First-principles data

SrZn2(AsO4)2 [P21/c]
functional: r2SCAN
bandgap pressure coefficient αP: 29.0 meV/GPa
calculated hydrostatic deformation potential of the gap (dE_g/dlnV): -1.78 eV
calculated direct-gap volume deformation potential aV: -1.78 eV
modulus of hydrostatic compression: 61.6 GPa

C2H6Br2SSe [P21/c]
functional: r²SCAN+rVV10 shifted to the HSE06 gap
direct absorption onset at α = 1 μm⁻¹: 3.37 eV
calculated onset energy in excess of the band gap Eg: 0.07 eV
direct absorption onset at α = 10 μm⁻¹: 3.63 eV
α at 589 nm (direct transitions only): 0.00 per μm
limiting efficiency of a 0.5-micrometre-thick solar cell based on the direct absorption spectrum: 1.9 %

Tl2HI2 [C2/m]
functional: r²SCAN+rVV10
calculated min. direct gap (incl. SOC): 1.94 eV

Na4LaSc3Se8 [R-3m]
functional: r2SCAN
formation energy per atom: -1.9 eV atom⁻¹